Crystal, Case, Method, Remark, ε_F − ε_c for rigid undoped-host bands at matched electron concentration [eV], Rigid-band density of states at the Fermi level of the undoped host at the same electron concentration [per eV per cm³]
cubic In₂O₃ (Ia-3) doped with 1.9×10²¹ cm⁻³ Ti (6.25% of the In sites), "neutral dopant in a periodic supercell, site coordinated by 6 O, undoped r2SCAN lattice parameters, site symmetry 2, without SOC", HSE06 on r2SCAN geometries, "not checked against measurements; another form is close in energy, and other methods may prefer it", 1.708, 2.3e+21